Calculated properties

With HSE06, we obtain for a substitutional ruthenium impurity at the gallium site in GaN (gallium(III) nitride) (charge 0, spin 1/2, about Cs symmetry, nucleus: Ga with 4 N at 1.94 to 1.95 Å, 3.24 Å from the atom with the most spin, mean of 2 alike) (remark: the isotropic part lacks core polarization) a principal value of A(⁶⁹Ga) closest to zero of 53.6 MHz, a gallium-69 hyperfine parameter along the principal axis of second-strongest coupling of 54.8 MHz and a largest-magnitude principal value of the ⁶⁹Ga hyperfine tensor of 61.0 MHz.